Compound & System & Functional & Remark & d(Co_ads–Si_surf), shortest [Å] & Shortest bond between an Co atom of the adsorbate and an Co atom of the surface [Å] & Cobalt–chlorine bond length in the adsorbate [Å] \\
\hline
CoCl adsorbate on Si-terminated CoSi$_2$(111) bearing 9.0 Cl atoms nm⁻² & surface cell area 1.12 nm² & rev-vdW-DF2 & the surface itself rearranges; the layer rearranges into a higher form than its reference, and a lower one may exist; may include a further rebuilding of the surface & 2.25 & 2.61 & 2.10 \\